Computed values

With RPBE//rev-vdW-DF2, we obtain for the bond-breaking step MoO2F2* → MoOF2* + O* on boron-precovered molybdenum (110), 23.2 B nm⁻² (1.12 nm² cell) (remark: the clean surface was searched harder than the layer) a ΔETS relative to the clean surface (gas-phase reference for both) of 2.23 eV.

Calculations on the reaction Ru(Me-amd)2(CO)2* + H* → Ru(Me-amd)(CO)2* + HMe-amd* on Ru(0001) precovered with 5.0 H per nm² (1.59 nm² cell, HMe-amd: N,N'-dimethylacetamidine, Me-amd: N,N'-dimethylacetamidinate) with RPBE//rev-vdW-DF2 (remark: the saddle has no imaginary mode on a rigid slab; the search may have missed a lower arrangement of the layer; the clean surface's value is doubtful; the barrier may be too low, as DFT didn't follow the whole path; DFT didn't follow the whole path; the clean surface's cell may differ in width) yield a ΔETS relative to the clean surface (gas-phase reference for both) of 0.00 eV.